First-principles data

According to DFT (PBEsol), a (0001) slab of beta-tin nitride (8.6 Å slab) has a mean NN distance of 2.011 angstrom, a film thickness (nucleus to nucleus) of 7.633 angstrom and a shortest interatomic distance of 1.956 angstrom. According to PET-OMAD-S (machine-learned potential), Au2SiPSb (space group Amm2) has a formation energy of 0.2 eV per atom.